Within GGA-PBEsol, PtNi3GeSi3 (Pm) is found to have a lattice constant a of 5.268 Å, a lattice constant b of 3.433 Å, a lattice constant c of 5.731 Å, a density of 8.460 g/cm³, a mean distance to the nearest neighbour of 2.318 Å and a β of the conventional cell of 90.36 °. MoW₂GeSi₅ (Fmm2) ((001)-plane biaxial strain: +1.6%) was studied in DFT-LDA, where its lattice constant a equals 4.597 Å, its lattice constant b equals 13.81 Å, its lattice constant c equals 7.788 Å, its density equals 9.094 g/cm³, its mean distance to the nearest neighbour equals 2.574 Å and its shortest distance from Ge to its first shell of neighbours equals 2.578 Å. Within GGA-PBEsol, hcp Fe (P63/mmc) (at 6 GPa) is found to have a lattice constant a of 2.412 Å, a lattice constant c of 3.821 Å, a density of 9.632 g/cm³, a mean distance to the nearest neighbour of 2.364 Å and a mean distance from the Fe site to its 12 nearest neighbours of 2.388 Å. Measurements on Fe (bc cubic, Im-3m) at ambient pressure find a density of 7.86 g/cm³ (293 K). Within GGA-PBE, InZn₈Y₂Na (Pmm2) (under uniaxial strain of +0.8% in the [001] direction) is found to have a lattice constant a of 4.480 Å, a lattice constant b of 6.666 Å, a lattice constant c of 7.834 Å, a density of 5.952 g/cm³, a mean distance to the nearest neighbour of 2.745 Å and a shortest distance from Zn to its first shell of neighbours of 2.581 Å. Within GGA-PBE, ruthenium tetraboride (Pnnm) is found to have a lattice constant a of 4.756 Å, a lattice constant b of 5.540 Å, a lattice constant c of 3.130 Å, a density of 5.811 g/cm³, a mean distance to the nearest neighbour of 1.803 Å and a shortest distance from B to its first shell of neighbours of 1.727 Å. Within PBE+U, Au₄GdGe₂ (P4₂/mmc) is found to have a lattice constant a of 4.459 Å and a lattice constant c of 28.06 Å. In₂BSb₃ (P3̄m1) ((112̄0)-plane biaxial strain: +2%) was studied in r²SCAN, where its lattice constant a equals 3.506 Å, its lattice constant c equals 14.28 Å, its density equals 6.728 g/cm³, its mean distance to the nearest neighbour equals 2.898 Å, its shortest distance from In to its first shell of neighbours equals 3.363 Å and its longest distance from In to its first shell of neighbours equals 3.625 Å. BiInRh₂La (I4mm) was studied in GGA-PBEsol, where its lattice constant a equals 4.439 Å, its lattice constant c equals 11.38 Å, its density equals 9.898 g/cm³ and its mean distance to the nearest neighbour equals 2.771 Å. GeSi3O8 (P3) was studied in GGA-PBEsol, where its lattice constant a equals 5.067 Å, its lattice constant c equals 8.810 Å, its density equals 2.415 g/cm³ and its mean distance to the nearest neighbour equals 1.636 Å. CaCu5-type Co₅Gd was studied in GGA-PBE, where its lattice constant a equals 4.930 Å, its lattice constant c equals 3.954 Å, its density equals 9.018 g/cm³, its mean distance to the nearest neighbour equals 2.504 Å, its shortest distance from Co to its first shell of neighbours equals 2.436 Å and its longest distance from Co to its first shell of neighbours equals 2.465 Å. Measurements on it find a = 4.973, c = 3.969 Å (CaCu5 type) and a density of 8.828 g/cm³ (CaCu5 type, X-ray density). Within GGA-PBE, Pb2HgTe3 (Immm) is found to have a lattice constant a of 4.565 Å, a lattice constant b of 6.454 Å, a lattice constant c of 13.48 Å, a density of 8.340 g/cm³ and a mean distance to the nearest neighbour of 3.170 Å. Within GGA-PBEsol, Ti₂WHfO₈ (Pm) is found to have a lattice constant a of 4.721 Å, a lattice constant b of 2.993 Å, a lattice constant c of 9.433 Å, a density of 7.303 g/cm³, a mean distance to the nearest neighbour of 1.965 Å and a β of the conventional cell of 90.74 °. SnTeO₄ (Cmmm) was studied in GGA-PBEsol, where its lattice constant a equals 6.967 Å, its lattice constant b equals 6.982 Å, its lattice constant c equals 3.307 Å, its density equals 6.407 g/cm³ and its mean distance to the nearest neighbour equals 2.100 Å. Within PBE+D3(BJ), SnHfO₄ (P3̄m1) is found to have a lattice constant a of 3.225 Å, a lattice constant c of 9.197 Å, a density of 7.243 g/cm³, a mean distance to the nearest neighbour of 2.108 Å, a shortest distance from Sn to its first shell of neighbours of 2.118 Å and a longest distance from Sn to its first shell of neighbours of 2.118 Å. In5Al3N4P4 (P3m1) was studied in GGA-PBE, where its lattice constant a equals 3.747 Å, its lattice constant c equals 24.76 Å, its density equals 4.605 g/cm³, its mean distance to the nearest neighbour equals 2.219 Å, its shortest distance from In to its first shell of neighbours equals 2.176 Å and its longest distance from In to its first shell of neighbours equals 2.466 Å. Within GGA-PBEsol, TaAlK₄Cl₁₂ (R3̄m) is found to have a lattice constant a of 6.936 Å, a lattice constant c of 34.91 Å, a density of 2.705 g/cm³ and a mean distance to the nearest neighbour of 2.511 Å.